{"compound": "InAlGa2PSb3", "space_group": "Cm, no. 8", "method": "OFR2", "energy of mixing from InGa3PSb3 and InAl3PSb3 in the R3m structure [meV/atom]": 1.828}